DFT results

K3La2NdO6 [C2/m] was studied in r2SCAN shifted to the HSE06 gap, where its refractive index at 589 nm (perpendicular to the ab plane) equals 1.80, its refractive index at 589 nm (along a) equals 1.90 and its refractive index at 589 nm (along b) equals 1.90.

AuAgBr2Cl2 [C2/c] was studied in r2SCAN+rVV10 shifted to the HSE06 gap, where its refractive index at 589 nm (along b) equals 2.74, its refractive index at 589 nm (along c) equals 3.20 and its refractive index at 589 nm (perpendicular to the bc plane) equals 3.37.

SrNiRuO6 [C2] was studied in r2SCAN+U shifted to the HSE06 gap, where its refractive index at 589 nm (at 30° from c) equals 2.29, its refractive index at 589 nm (at 29° from a) equals 2.42 and its refractive index at 589 nm (along b) equals 2.66.

Within r2SCAN+rVV10 shifted to the HSE06 gap, MnSrBaTe3 [Pnma] is found to have a refractive index at 589 nm (along a) of 2.77, a refractive index at 589 nm (along b) of 2.75 and a refractive index at 589 nm (along c) of 2.78.